Simulation summary

- rearranged form of amorphous SiO2 with OH, after adsorbing 5.5 HF per nm², removal of one surface atom as H2O(g), 1.45 nm² cell: RPBE//r²SCAN+rVV10 (remark: not checked against measurements; a rebuilt layer, which a real surface needn't reach; an upper bound; one patch of a glass that a learned potential made) removal energy of the most easily removed site found, with surface species providing any ligands 0.11 eV